Calculated properties

TiZrI8 (P2)
functional: DFT-PBE
remark: doubtful: it includes the strain energy of another functional's geometry
energy of formation: -1.03 eV per atom

SnInAg2 (P3m1)
functional: SevenNet-0 (machine-learned potential)
energy of formation: 0.04 eV per atom